BeK4As2 in R-3m, No. 166, electron carriers by HSE06 + SOC -> thermoelectric power (TEP) at 600 K with doping of 1e+18 per cubic centimetre -421 uV/K, thermoelectric power (TEP) at 600 K with doping of 1e+19 per cubic centimetre -229 uV/K, thermoelectric power (TEP) at 600 K with doping of 1e+20 per cubic centimetre -79 uV/K